Calculated properties

Q: What does HISS give for an O vacancy with added H near the interface of amorphous Al2O3 on amorphous InGaZnO4 (5.1 Å into the amorphous Al2O3 from interface 2) (remark: one site in one model; shallow levels aren't counted; the passivant doesn't stay bonded at the defect; includes a wider rearrangement of the stack; its depth differs with its charge)?
A: The stable charge across the gap of amorphous InGaZnO4 is 3 e.

Q: What does HISS give for vacant O site near the boundary between non-crystalline SiO$_{2}$ and non-crystalline InGaZnO$_{4}$ (model 2) (2.1 Å into the amorphous InGaZnO4 from interface 2, at a site bonded to 1 Ga + 2 In + 1 Zn) (remark: one site in one model; shallow levels aren't counted; a lower structure may be missing)?
A: The stable charge across the gap of amorphous InGaZnO4 is 2 e.

Task: estimate the TASK result for a-HfO$_{2}$/a-InGaZnO$_{4}$ interface with a nearby oxygen vacancy (0.9 Å into the amorphous InGaZnO4 from interface 2, at a site bonded to 2 Ga + 1 Hf) (remark: one site in one model; shallow levels aren't counted; a nearby site is lower; a lower state of another sort isn't counted; a lower structure may be missing).
Answer: stable charge across the gap of amorphous InGaZnO4 2 e